SnP₆S in Cm
functional: optB86b-vdW
heat of formation: -0.04 eV atom⁻¹

U₂BN₂ in I4/mmm
functional: r²SCAN
D_calc: 13.64 g/cm³
cohesive energy (E_coh): 6.34 eV atom⁻¹
density of states at the Fermi energy: 0.938 per eV per atom